{"formula": "one N atom replacing one O atom in amorphous Ga-Zn oxide (Ga:Zn atomic ratio 1:2)", "xc": "HSE06 (relaxed in HSE06)", "remark": "a learned potential made the glass; not checked against measurements, and a related check on crystals missed", "configurational standard deviation over sites of the effective U [eV]": 0.53}